FrICl2 (R-3m) by r2SCAN+rVV10 => calculated minimum direct band gap 2.78 eV, calculated electronic band gap Eg with SOC included 2.38 eV, calculated smallest direct gap including spin–orbit coupling (SOC) 2.59 eV
CuC10N3H9Cl2 (C2) by DFT-HSE06 => calculated minimum direct band gap 2.40 eV
Sr6Cu3P5 (P42mc) by r2SCAN+rVV10 => calculated minimum direct band gap 1.31 eV
LiCaUN3 (P2_1/m) by DFT-HSE06 => calculated minimum direct band gap 2.73 eV, calculated electronic band gap Eg with SOC included 2.37 eV, calculated smallest direct gap including spin–orbit coupling (SOC) 2.44 eV